Crystal, Symmetry, Case, Method, Remark, Surface energy [J/m²], experiment
Sc2Ni3Zn, P63/mmc, "(10-10) surface, 4.3 Å film", DFT-r2SCAN, -, 1.77, -
Ni2HfSi, Pmma, "(001) surface, 12.1 Å film", SevenNet-l3i5 (machine-learned potential), -, 2.20, -
Mo2PtC, P-3m1, "(10-10) surface, 10.0 Å film", DFT-PBEsol, -, 2.31, -
CoTeO3, Pnma, "(001) surface, 5.3 Å film", DFT-r2SCAN, not the ground state, 0.39, -
CaCuSb, P63/mmc, "(11-20) surface, 8.8 Å film", HSE03+SOC, doubtful: it includes the strain energy of another functional's geometry, 0.85, -
MnSbTe, P21/c, "(001) surface, 8.9 Å film", BEEF-vdW, doubtful: it includes the strain energy of another functional's geometry, 0.44, -
(001)-oriented monoclinic CsF2Tl surface, "C2/m, monoclinic", 10.8 Å thin film, MACE-MPA-0 (machine-learned potential), -, 0.18, -
BaNi2Ge, P63/mmc, "(10-10) surface, 7.1 Å film", DFT-PBEsol, -, 1.33, -
(010)-oriented orthorhombic IrO4Ti surface, "Pmn2_1, orthorhombic", 9.1 Å thin film, MACE-MPA-0 (machine-learned potential), -, 0.82, -
(10-10)-oriented trigonal NiRh2Zn3 surface, "P-3m1, trigonal", 10.8 Å thin film, DFT-HSE06, doubtful: it includes the strain energy of another functional's geometry, 2.04, -
Hf6In5Sb, Cmmm, "(010) surface, 6.6 Å film", PET-OMat-S (machine-learned potential), -, 1.16, -
(001)-oriented tetragonal CaCoF4 surface, "I4_1/a, tetragonal", 5.5 Å thin film, r2SCAN+rVV10, -, 0.76, -
(11-20)-oriented rhombohedral Co4FeNi2 surface, "R3m, rhombohedral", 6.1 Å thin film, DFT-PBEsol, -, 2.82, -
Sc2S3, Fddd, "(010) surface, 7.7 Å film", r2SCAN+rVV10, -, 0.71, -
HfGeTe, P4/nmm, "(100) surface, 5.8 Å film", DFT-r2SCAN, doubtful: it includes the strain energy of another functional's geometry, 1.33, -
(110)-oriented orthorhombic AgZn4 surface, "Immm, orthorhombic", 9.2 Å thin film, DFT-PBEsol, "doubtful: the cells may differ in a second way, such as a distortion that only some of them made, so their differences needn't come from the stated change", 0.63, -
(110)-oriented tetragonal Cr5V3 surface, "P4/mmm, tetragonal", 6.1 Å thin film, DFT-r2SCAN, -, 3.42, -
Rh2O3(II)-type Fe2O3, Pbcn, "(100) surface, 13.8 Å film", DFT-PBEsol, doubtful, 1.03, Fe2O3 (R-3c): mean surface energy = 1.357 J/m²
(010)-oriented monoclinic Pb3S5Zn2 surface, "C2/m, monoclinic", 4.1 Å thin film, DFT-PBEsol, -, 0.24, -
(010)-oriented orthorhombic Al2CoNi2Ti surface, "Cmmm, orthorhombic", 6.2 Å thin film, EAM (force field), -, 1.19, -
(100)-oriented monoclinic CdSnTe4Zn2 surface, "C2/m, monoclinic", 6.8 Å thin film, optPBE-vdW, doubtful: it includes the strain energy of another functional's geometry, 0.38, -
(10-10)-oriented hexagonal Ir3La2Ru surface, "P6_3/mmc, hexagonal", 4.7 Å thin film, DFT-r2SCAN, -, 1.57, -
(110)-oriented cubic IrTi3 surface, "Fm-3m, cubic", 8.8 Å thin film, DFT-r2SCAN, -, 2.13, -
(110)-oriented tetragonal MoNb3Ru2 surface, "P4/mmm, tetragonal", 4.5 Å thin film, DFT-PBEsol, -, 2.49, -
(010)-oriented monoclinic ClH2HoO2 surface, "P2_1/m, monoclinic", 5.4 Å thin film, DFT-PBEsol, -, 0.61, -
(11-20)-oriented rhombohedral Al6Ni surface, "R-3, rhombohedral", 11.0 Å thin film, DFT (LDA), doubtful: it includes the strain energy of another functional's geometry, 1.12, -
(11-20)-oriented hexagonal C3Ca3Se surface, "P-6m2, hexagonal", 10.1 Å thin film, DFT-PBEsol, -, 0.91, -
(110)-oriented tetragonal Al2CoNi2Pt surface, "P4mm, tetragonal", 8.0 Å thin film, HSE12s, doubtful: it includes the strain energy of another functional's geometry, 1.38, -
hexagonal magnesium oxide (MgO), "P6_3mc, hexagonal", "(10-10) facet, 11.3 Å thin film", DFT-r2SCAN, -, 1.66, "MgO (Fm-3m): mean surface energy = 1 J/m² (298 K, in vacuum)"
Mg2Rh3In, Cmmm, "(100) surface, 11.0 Å film", DFT-r2SCAN, -, 1.72, -
(010)-oriented monoclinic Al4Mg2Sr3 surface, "C2/m, monoclinic", 7.2 Å thin film, DFT-r2SCAN, doubtful: it includes the strain energy of another functional's geometry, 0.77, -
MgPtIn, I4mm, "(100) surface, 8.7 Å film", DFT-HSE06, doubtful: it includes the strain energy of another functional's geometry, 1.23, -